Simulation summary

Hf₆N₇Ta in R3̄; r2SCAN; magnetic moment per atom 0.00 μB per atom
As₃In₅S₃ in Pmm2; r²SCAN+rVV10; magnetic moment per atom 0.00 μB per atom
Al₈Cu₃Pd in Pm3̄m; r2SCAN; magnetic moment per atom 0.00 μB per atom
Bi₂O₇Y₂ in P2₁; r2SCAN; magnetic moment per atom 0.00 μB per atom
Bi2Se3 in Fddd; r²SCAN+rVV10; magnetic moment per atom 0.00 μB per atom
In₄Se₂Te in Pnnm; r²SCAN+rVV10; magnetic moment per atom 0.00 μB per atom
S₁₄Se₁₀Te₆W₁₅ in P6̄; HSE06+D3; magnetic moment per atom 0.00 μB per atom
ScTe in P-6m2; r2SCAN; magnetic moment per atom 0.43 μB per atom
Ag₂HgS₄Sn in I4̄2m; r²SCAN+rVV10; magnetic moment per atom 0.00 μB per atom
beryllium silicate in I4̄2d; HSEsol; magnetic moment per atom 0.00 μB per atom
Al₂C₂W in P6̄m2; r2SCAN; magnetic moment per atom 0.00 μB per atom
VWSe2S2 in P-6m2; r²SCAN+rVV10 (remark: the magnetic order is undecided); magnetic moment per atom 0.17 μB per atom